Simulation summary

monoclinic Si₂GeO₆ (C2), under biaxial strain of +1.6% in the (001) plane; vdW-DF-C09; volume 12.4 A^3/atom